DFT results

(010)-oriented TiGeO4 surface (space group Cmmm, #65), t_film = 16.3 Å by HSE03 → calculated band gap 2.34 eV
CdHgSSe (space group P3m1, #156), P_Se, on 1 of 9 sublattice sites by PBEsol → lattice constant a 4.213 Å, lattice constant c 6.926 Å, mean distance from the doped site to its 4 nearest neighbours 2.473 Å, change in volume per atom -0.879 %
alpha-lithium boron nitride, Si_B, on 1 of 4 sublattice sites by r2SCAN → substitution energy 3.02 eV
ordered In0.5Al0.5P (space group Cm, #8) by PBEsol → shortest distance between two atoms 2.354 Å